TaTiO<sub>4</sub> in P2<sub>1</sub>/c, #14, double counting: following, bands: r2scan, kelvin: 600, wavelength: 5000 / r²SCAN+DMFT at 600 K with no U on the anions / reflectance at a wavelength of 5000 nm from dynamical mean-field theory 19 % / absorption coefficient at a wavelength of 5000 nm from dynamical mean-field theory 0.0 per μm / E(α = 5 μm⁻¹) in DMFT (insulator) 1.5 eV / DMFT solar absorptance of an insulating film 200 nm thick 59 %